| formula | symmetry | case | functional | result |
|---|---|---|---|---|
| ordered Pt2Ge0.5Si0.5 | #187 | - | PET-OMat-S (machine-learned potential) | V/N 16 A^3/atom |
| Sn2SiGe3 | #156 | +0.75% biaxial strain in the (0001) plane | r²SCAN | lattice parameter along the a axis 4.217 Å; cell parameter along the c axis 20.70 Å; crystal density 5.036 g/cc; mean nearest-neighbour distance 2.549 Å; shortest Sn–neighbor distance in the first coordination shell 2.591 Å; distance from Sn to its farthest first-shell neighbor 2.674 Å |
| YScAlN3 | #156 | - | GGA-PBEsol | computed band-gap energy 0.2 eV |
| EuPdPtAs2 | #129 | -3% biaxial strain in the (001) plane | GGA-PBE | net spin moment 1.4 Bohr magnetons per atom |